Crystal	System	Functional	Remark	ε11^S (static, ⊥ c)	Static dielectric constant parallel to c at constant strain, ε∥^S
wurtzite GaN with Sr on 25% of the cation sites and Si on 25% of the cation sites	stress-free, one quasi-random Ga24Sr12Si12N48 cell	GGA-PBEsol	not checked against measurements	13.39	15.74
wurtzite GaN co-doped with Sr (8.33% of cation sites) and Zr (8.33% of cation sites)	cell and ions relaxed to zero stress, single Ga40Sr4Zr4N48 SQS cell	GGA-PBEsol	not checked against measurements	11.70	13.75